Calculated properties

| Crystal | Space group | Case | Method | Remark | Result | experiment |
|---|---|---|---|---|---|---|
| Pb2Si | Imm2 | under uniaxial strain of -1.5% in the [100] direction | r2SCAN | - | maximum distance from Pb to its first-shell neighbors 3.000 Å; mean ε_trans 0.550 % | - |
| GaBNP | Amm2 | - | r²SCAN+rVV10 | - | formation enthalpy 0.13 eV atom⁻¹ | - |
| W2MoO9 | Cmmm | +3% biaxial strain parallel to (001), zero out-of-plane strain | MACE-MPA-0 (machine-learned potential) | - | E(ε) − E(0) 34.15 meV atom⁻¹; avg. in-plane stress (+ = tension) 10.99 GPa | - |
| Bi2O3 | P-3m1 | P = 3 GPa | revPBE | - | computed lowest direct bandgap 1.616 eV | Bi2O3 (β, tetragonal, P-421c) at ambient pressure: band gap = 2.58 eV |
| TiNbC2 | P4/mmm | P = 3 GPa | revPBE | - | density of states within about 0.2 eV of the Fermi energy 0.324 states/eV per atom; mean Fermi velocity ⟨v_F⟩ 6.232 10⁵ m/s | - |
| stannite-type Cu2ZnSnSe4 | - | - | PET-OMat-S+D3(BJ) (machine-learned potential) | - | formation enthalpy -0.34 eV atom⁻¹ | Cu2ZnSnSe4 (I-4): formation enthalpy = -391.91 kJ/mol (298 K, calorimetry from elements) |
| GeSb2Te4 | I-4m2 | P = 1.5 GPa | LDA | - | volume per atom 29.3 Å3/atom | - |
| Ni4Al2BiSb | Pm | under uniaxial strain of +0.5% in the [001] direction | AM05 | - | density of states within about 0.2 eV of the Fermi energy 0.484 states/eV per atom; E(ε) − E(0) 0.100 meV atom⁻¹; tension-positive uniaxial stress 0.378 GPa | - |
| pyrite-type CdS2 | Pa-3 | under uniaxial strain of +3% in the [111] direction | PBEsol | without LO-TO splitting | top zone-centre optical mode 486 cm-1 | - |
| Sr2HfNbO6 | Pmmm | - | r2SCAN | - | density of states within about 0.2 eV of the Fermi energy 0.239 states/eV per atom | - |
| Ru2CoPtSi8 | R3m | - | SevenNet-l3i5 (machine-learned potential) | - | volume per atom 14.6 Å3/atom | - |
| NiAgCu2 | P4mm | - | EAM (force field) | without LO-TO splitting | top zone-centre optical mode 246 cm-1 | - |
| HfCrCN | R3m | on the lattice of HfWCN | rev-vdW-DF2 | - | magnetization M 0.63 Bohr magnetons per atom | - |
| GaAl3Sb4 | Amm2 | - | PBE | - | volume per atom 30.3 Å3/atom | - |
| Zn8S7Te | P3m1 | under uniaxial strain of -1.2% in the [11-20] direction | MACE-MPA-0 (machine-learned potential) | - | volume per atom 21.1 Å3/atom | - |
| NbNiSi4 | R-3m | - | PBE | - | density of states within about 0.2 eV of the Fermi energy 0.387 states/eV per atom | - |